Calculated properties

| compound | case | method | remark | C_Q (e²qQ/h) of ¹¹⁵In [MHz] |
|---|---|---|---|---|
| amorphous In-Zn oxide (In:Zn = 5:1) | In atom (bonded to 6 O; to 5 O without the defect; 2.62 Å from the defect) at interstitial H (charge +1; as a hydroxyl; nearest metals In at 2.6 Å, In at 2.7 Å, In at 2.7 Å, In at 2.8 Å and In at 2.8 Å) | LAK on r²SCAN geometries | such values missed their lab check, which had only other elements; a learned potential made the glass | -193 |